Simulation summary

## Si replacing Hf near the interface of an amorphous HfO2 layer on amorphous InGaZnO4, 6-coordinated site (all O) in amorphous HfO2, 2.5 Å away from interface 2
HISS results
remark: one site in one model; includes a wider rearrangement of the stack; the same calculation in HSE06 missed its lab check
(+2/0) charge transition level above the a-InGaZnO4 VBM: 1.93 eV

## gaseous HfClBr2, name: dibromochlorohafnium
ωB97X-D3(BJ) results
ω_1 (harmonic, 6 modes in ascending order): 44 cm⁻¹
ω_2 (harmonic, 6 modes in ascending order): 56 cm⁻¹
ω_3 (harmonic, 6 modes in ascending order): 74 cm⁻¹
ω_4 (harmonic, 6 modes in ascending order): 249 cm⁻¹
ω_5 (harmonic, 6 modes in ascending order): 285 cm⁻¹
ω_6 (harmonic, 6 modes in ascending order): 390 cm⁻¹

## Si27C18O45H54 supercell representing low-k OSG (SiCOH) with 2 terminal methyls per 3 Si, reaction Si-O + H2O → Si-OH + H-O of one molecule with one Si-O bond, unreacted molecule next to one representative bond, d(Si–O) = 1.63 Å, ∠Si–O–Si = 145°, attacked Si bound to 3 O + 1 C, leaving O to 2 Si
r²SCAN+rVV10 results
remark: the glass is a bond-switching model
Bader atomic charge Q of the attacked silicon centre: 3.15 e
atoms-in-molecules (AIM) net charge of the leaving oxygen: -1.64 e
Bader charge q of the O from the incoming molecule: -1.24 e
Bader charge of the transferred hydrogen: 0.62 e

## Y5Ir2 (space group C2/c, #15), structure optimized with r2SCAN, axes chosen so that a > c > b
r²SCAN + spin-orbit coupling + Boltzmann transport with a constant relaxation time results
remark: the same calculation in r2SCAN missed its lab check on Hall coefficients for a constant mean free path; a component's sign depends on the scattering that is assumed
direction-averaged ordinary low-field Hall coefficient R_H at 295 K (negative for electrons): -3.79 ×10⁻¹⁰ m³/C

## amorphous phase of In-Ga-Zn-O with 1:1:2 cation stoichiometry, Ga atom (bonded to 4 O; 3.88 Å from the defect) at an O vacancy holding one H (charge +1; as H on metal; the missing O was bonded to 1 In and 2 Zn; nearest metals Zn at 1.8 Å, In at 2.0 Å, Zn at 2.8 Å, Zn at 2.9 Å and Zn at 3.0 Å)
r2SCAN results
remark: such values missed their lab check; a learned potential made the glass
⁷¹Ga quadrupolar coupling constant C_Q: 22.0 MHz
quadrupolar asymmetry parameter η_Q: 0.41

## H-terminated Si0.75Ge0.25(001)-(2×1), pseudomorphically strained to Si (−1.0%), reaction H* + H* → H2(g) (recombinative desorption) at the two atoms of one dimer (Si-H and Ge-H), 2.36 nm² surface cell
RPBE//r²SCAN+rVV10 results
remark: r2SCAN+rVV10 missed its lab check on barriers; a higher saddle may lie on the way; one random arrangement of the alloy; other bonds change too; the surface rearranged as it relaxed
E_act: 2.07 eV
E_a,rev (from adsorbed products): 0.72 eV

## ZrO2 (space group P4_2/nmc, #137), Ag interstitial
r2SCAN results
Bader charge on Ag for defect charge state q = +2: 0.83 e
Bader charge on Ag for defect charge state q = +1: 0.59 e
Bader charge on Ag for defect charge state q = -1: -0.12 e

## hydrolysis of the Ge–O bond of Ge(OH)2F-OSiH3 (a cluster model of SiGe oxide) in aqueous solution, neat H₂O, associative path, 3 added explicit H₂O
PBE0-D3(BJ)/SMD//B3LYP-D4 results
remark: this method missed its lab check
ΔG(separated reactants → product complex) at 25 °C: 9.0 kJ/mol

## wurtzite AlN co-doped with Zn (8.33% of cation sites) and Hf (8.33% of cation sites), zero external stress, random alloy modelled by one Al40Zn4Hf4N48 SQS
HSE06 results
longitudinal bulk acoustic wave velocity along the c axis, open circuit: 8.96 km s⁻¹

## AlN, Ta interstitial migration, path: the lowest for long-range travel within one plane, charge +2
r2SCAN results
remark: the supercell may bias an open shell's anisotropy; not checked against measurements
minimum eigenvalue of ΔP_ij = P_ij(saddle) − ⟨P_ij(ground state)⟩, averaged over orientations, P being the elastic dipole tensor (positive for expansion): -7.7 eV
middle principal value of the elastic dipole difference between the transition state and the orientational average of the ground state, positive for expansion: -1.3 eV
largest eigenvalue of ΔP_ij = P_ij(saddle) − ⟨P_ij(ground state)⟩ averaged over orientations (positive for lattice expansion): 7.3 eV

## the gas-phase dissociative electron attachment e⁻ + OsCp2 → OsCp⁻ + Cp
B2GP-PLYP-D3(BJ)//ωB97X-D3(BJ) results
remark: not checked against measurements; a ground state's spin is unsure
thermochemical threshold E_th(0 K): 6.19 eV

## the gas-phase dissociative electron attachment e⁻ + RhCp → Rh + Cp⁻
r²SCAN-D4//ωB97X-D3(BJ) results
remark: not checked against measurements; a ground state's spin is unsure; an atom's spin-orbit lowering may be too small
thermochemical threshold E_th(0 K): 1.43 eV

## chlorinated monoclinic HfO2(-111) bearing 2.3 terminal Cl nm⁻² and 6.9 bridging Cl nm⁻², etch step *HfCl2 + *O + HF(g) + H2O(g) → *HfCl2-F + *O-H + H2O(g) (HF splitting its H-F bond over HfCl2 and O, with H2O as the proton's relay), at a site where one Hf atom starts bonded to O at 1.98, O at 2.03, O at 2.06, O at 2.17, O at 2.31, Cl at 2.42, Cl at 2.73 Å, 1.31 nm² cell
HSE06-D3(BJ)//r²SCAN+rVV10 results
remark: not checked against measurements; a barrierless path may exist; a better way to the gas may need less; a higher saddle may lie on the way; includes the strain of a crowded layer
effective activation energy E_a,eff (largest uphill climb from any state to a later one, desorption included): 1.92 eV

## tricarbonyl(2,3-dimethylbutadiene)ruthenium adsorbed on Si0.5Ge0.5(100)-(2×1), with one H on each dimer atom, adsorbed without dissociation, 0.82/nm²
r²SCAN+rVV10 results
remark: one random arrangement of the alloy
total Bader charge summed over the adsorbate atoms, net of nuclear charge: -0.04 e
vacuum level shift ΔE_vac due to adsorption: -0.25 eV

## dissociation of adsorbed SiH2CH2CHCH2 into SiHCH2CHCH2* and H* on Si-terminated CoSi2(111)
rev-vdW-DF2 results
Si-H bond length in the transition state (breaking bond): 2.19 angstrom
absolute value of the transition-state imaginary frequency, frozen slab: 195 cm⁻¹
net Bader charge of the adsorbate at the transition state: -1.06 e
ZPE(TS) − ZPE(reactant state): -0.06 eV

## InGaZnO4 (space group P2/m), Sb on Ga's site, with its cations ordered, net spin 0 μB at charge +2 and 1 μB at charge +1
HISS + one-dimensional multiphonon theory with HSE06 coupling results
remark: one charge is never the lowest (negative U); from an extrapolated curve; near or past the s-wave limit, so it only shows fast capture; such values missed their lab check badly, and real capture can be far faster
electron trapping cross-section at 300 K, direct multiphonon mechanism, trap charge +2 before capture: 4.2e-13 cm²